Computed values

compound, system, theory, remark, quadrupole coupling C_Q of ¹¹⁵In [MHz], field-gradient asymmetry η
amorphous InGaZnO_x (In/Ga/Zn molar ratio 4/2/3), "In atom (bonded to 5 O; 3.05 Å from the defect) at an O vacancy with one H 2.2 Å away (charge -1; as H on metal; the missing O was bonded to 1 In, 1 Ga and 2 Zn; the metals nearest to the vacant site are Zn at 1.4 Å, Ga at 1.5 Å, Zn at 2.0 Å, In at 2.4 Å and Zn at 3.4 Å)", r²SCAN, "such values missed their lab check, which had only other elements; a learned potential made the glass; it may ionize in a larger cell; metals trap two of the electrons, and in HSE06 such forms are almost never as stable as charge +1", -192, 0.74